Crystal  Symmetry  System  Functional  Remark  Result
cubic antiperovskite Mg3NSb  -  -  MACE-MPA-0+D3(BJ) (machine-learned potential)  -  volume 16.0 A^3/atom
ZrSnPt3Se10  P3m1  at 1.5 GPa  GFN1-xTB (tight binding)  doubtful: it relaxed to a cell whose proportions differ from the given one's by over 8%  density of states within about 0.4 eV of the Fermi energy 0.541 states/eV per atom
Rh2CuAl3  P4/mmm  -  DFT-r2SCAN  -  lattice parameter a 2.959 Å; lattice parameter c 8.991 Å; ρ 7.391 g cm⁻³; average nearest-neighbor distance 2.570 Å; Rh–neighbour distance averaged over the 8 closest atoms 2.577 Å
ZrTiC  P-62m  -  HSE12+SOC  -  density of states within about 0.2 eV of the Fermi energy 0.286 states/eV per atom
MgSc2Au  Fm-3m  -  DFT-HSE06  -  density of states within about 0.2 eV of the Fermi energy 0.485 states/eV per atom; average electron speed at the Fermi level 5.323 10⁵ m/s; Voigt–Reuss–Hill shear modulus 43.52 GPa; E_VRH 110.5 GPa; c11 113.9 GPa; c12 63.03 GPa
Ga2IBr  C2/m  -  rVV10  -  frequency of the lowest Γ-point optical mode (negative values denote imaginary frequencies) -36.28 cm⁻¹
MgCdZn3Te5  R3m  -  DFT-PBEsol  without LO-TO splitting  highest optical phonon frequency at Γ 280 cm⁻¹
W3Rh5  Amm2  -  DFT-HSE06  -  calculated band gap Eg 0.00 eV
BeZnS2  P-4m2  -1.5% [001] uniaxial strain  DFT-PBEsol  -  frequency of the lowest Γ-point optical mode (negative values denote imaginary frequencies) 144.9 cm⁻¹; average lattice thermal conductivity at 300 K 30.38 W/m-K; phonon thermal conductivity κph in the plane normal to c at 300 K 34.06 W/m-K; κL,c(300 K) 23.00 W/m-K; isotropic average of the lattice thermal conductivity tensor at 300 K in the absence of isotopic disorder 33.84 W/m-K
gallium chloride (GaCl3)  P-1  P = 3 GPa  GW (G₀W₀@r2SCAN)  -  calculated minimum direct band gap 6.471 eV
SrInF5  P-1  -  evGW0@PBEsol  -  calculated band gap Eg 7.77 eV
Sc2ZnAl  P4/mmm  -  PET-OMAD-S (machine-learned potential)  -  formation energy -0.44 eV atom⁻¹
Rb4AlGa3Si2Ge2  Imm2  -  DFT-r2SCAN  -  ρ 3.611 g cm⁻³; average nearest-neighbor distance 2.880 Å; lattice parameter a 4.230 Å; b 23.15 Å; lattice parameter c 7.320 Å; Ga–neighbour distance averaged over the 3 closest atoms 2.437 Å
CdI2-type silicon(IV) sulfide  -  biaxially strained by -1.5% in the (0001) plane  HSE06+D3  -  calculated band gap Eg 2.21 eV
YAl3O6  R3  +0.75% [0001] uniaxial strain  SCAN+rVV10  -  volume 9.5 A^3/atom
GeSi3O8  Pmmm  -  PET-OMat-S (machine-learned potential)  -  volume 8.5 A^3/atom
CuLa2N2  I4/mmm  -  DFT-HSE06  doubtful: it includes the strain energy of another functional's geometry  formation energy -1.04 eV atom⁻¹
SrNiSi  P4/nmm  (001) in-plane biaxial strain of +1%, no out-of-plane cell relaxation  DFT-HSE06  -  density of states within about 0.2 eV of the Fermi energy 0.545 states/eV per atom; E_strain 1.762 meV atom⁻¹; average of the two in-plane principal stresses (tension taken as positive) 0.700 GPa
TaNbMoP3  R3  -  DFT-r2SCAN  without LO-TO splitting  highest optical phonon frequency at Γ 391 cm⁻¹
Cd5S4Se  R3m  P = 2 GPa  DFT-r2SCAN  without LO-TO splitting  highest optical phonon frequency at Γ 306 cm⁻¹
B6P2AsSb3  P3m1  (10-10) in-plane biaxial strain of -2.4%, no out-of-plane cell relaxation  DFT-PBEsol  without LO-TO splitting  highest optical phonon frequency at Γ 797 cm⁻¹
InAl3N3As  Pm  P = 16 GPa  DFT-HSE06  doubtful  calculated minimum direct band gap 0.272 eV
TaNi2B2  I4/mmm  -  DFT-r2SCAN  -  ab-plane electron-phonon resistivity at 300 K 19.25 micro-ohm cm; c-axis ρe-ph at 300 K 7.482 micro-ohm cm; electron-phonon coupling strength λ 0.309; conduction-electron mean free path at 300 K 8.361 nm
MgZrZn  P4/nmm  biaxially strained by +3.6% in the (001) plane  DFT-HSE06  -  density of states within about 0.2 eV of the Fermi energy 0.532 states/eV per atom; E_strain 2.479 meV atom⁻¹; average of the two in-plane principal stresses (tension taken as positive) -0.504 GPa